Simulation summary

At the DFT (r2SCAN) level, a neutral niobium vacancy (V_Nb) in C40 niobium disilicide [P6_222, No. 180] (μ_Nb at the Nb-rich limit) shows a ΔE_f without atomic relaxation of 4.51 eV and a change in total magnetization of 0.0 μ_B.